DFT results

| formula | space group | case | functional | remark | result |
|---|---|---|---|---|---|
| Ba2Ge | Pnma, #62 | B_Ge, in the growth that favours it most | r2SCAN with HSE06 band edges | further charges may be stable | defect formation energy ΔHD,q (q = +3, EF = EV) 1.91 eV; defect formation energy ΔHD,q (q = +2, EF = EV) 1.81 eV |
| Ca6Sb2AsP | P21/c, #14 | Fe_Ca, site 4e at 0.37 0.05 0.25 | r2SCAN+rVV10 with HSE06 band edges | - | ZPL of the conduction-band-to-defect transition (initial charge state +1) 0.97 eV; Franck–Condon shift for electron capture at charge +1 0.29 eV; mean phonon energy ħω for electron capture at q = +1 22 meV; lower limit of the Huang-Rhys parameter for electron capture at q = +1 13.1; configuration-coordinate crossing-point barrier for electron capture by the +1 charge state 0.40 eV; luminescence band maximum for radiative capture of an electron by the defect with charge +1 0.68 eV |
| CrWF6 | R-3, #148 | (10-14)-oriented surface, top layer F, then F and CrWF2 | r2SCAN+U | - | offset of occupied surface levels above the VB edge 0.54 eV; depth of empty surface states below the conduction band minimum 0.13 eV; isotropic surface stress f (tensile positive) -0.3 N/m |
| Mg4HgS5 | R3m, #160 | Li_Hg, in the growth that favours it most | r2SCAN with HSE06 band edges | - | defect formation energy ΔHD,q (q = -1, EF = EV) 1.09 eV |
| Ba4HfTi3O12 | I4mm, #107 | v_Hf^×, Hf-rich | r²SCAN | Another defect let the crystal relax to a form that is 4 meV per atom lower, so the crystal is unstable at 0 K | formation energy without structural relaxation 18.07 eV; Δμ_tot 2 μ_B |
| Gd0.5Y1.5O3 | Ia-3, #206 | random mixed crystal | r²SCAN | - | mean absolute spin magnetic moment within Gd atomic spheres 6.85 μ_B |
| PtGeSe | Pca21, #29 | (010)-oriented surface, top layer Se, then Pt, from the bulk band edges | r²SCAN | - | ionisation energy 5.75 eV |
| zircon-type ScVO4 | - | Sc_i | r2SCAN with HSE06 band edges | further charges may be stable | unpaired-spin count for q = +3 0.00; unpaired-spin count for q = +2 1; unpaired-spin count for q = +1 2 |
| TlYbS2 | R-3m | (10-11) surface, ending in half a plane of Tl over S | r²SCAN | - | isotropic surface stress f (tensile positive) 0.5 N/m |
| Ge | - | H diffusing interstitially, +1 charge state | r²SCAN | - | energy barrier for three-dimensional migration 0.59 eV |
| α-Ta2C | P-3m1 | dilute Hf solute on Ta's site | r²SCAN | with a chemical potential of -0.64 eV for the replaced atom | enthalpy of dissolution of the solute from its elemental form -0.71 eV |
| cubic Y2O3 | - | (Hf_Y + Ca_Y) complex | HSE06 | - | binding energy Eb for Ca_Y^× + Hf_Y^• ⇌ (Ca_Y-Hf_Y)^• (positive = bound) 0.17 eV; binding energy Eb for Ca_Y′ + Hf_Y^• ⇌ (Ca_Y-Hf_Y)^× (positive = bound) 0.37 eV; binding energy Eb for Ca_Y′ + Hf_Y^× ⇌ (Ca_Y-Hf_Y)′ (positive = bound) 0.15 eV |